DFT results

r²SCAN gives Ca2AgAu in Pmc21, #26 a states at Fermi level with spin-orbit coupling of 0.49 per eV per atom.

r²SCAN predicts that Ca8Pt3Au2 in Cmmm, #65 has a states at Fermi level with spin-orbit coupling of 0.40 per eV per atom.

r²SCAN gives LiPbNp2O8 in C2/m, #12 a states at Fermi level with spin-orbit coupling of 0.63 per eV per atom.

r²SCAN predicts that Fe3NiPt12 in P4/mmm has a states at Fermi level with spin-orbit coupling of 0.70 per eV per atom and a cohesive energy with spin-orbit coupling of 5.24 eV/atom.

r²SCAN gives AgScSbS4 in Imma, #74 a states at Fermi level with spin-orbit coupling of 0.31 per eV per atom.

r2SCAN+rVV10 gives Ca8Sb5S in I-4, #82 a states at Fermi level with spin-orbit coupling of 0.40 per eV per atom.

r²SCAN predicts that HfCoBC in P4/nmm has a states at Fermi level with spin-orbit coupling of 0.24 per eV per atom and a cohesive energy with spin-orbit coupling of 6.74 eV/atom.

r²SCAN gives Rh3PtSi2 in Pmc21, #26 a states at Fermi level with spin-orbit coupling of 0.58 per eV per atom and a cohesive energy with spin-orbit coupling of 5.75 eV/atom.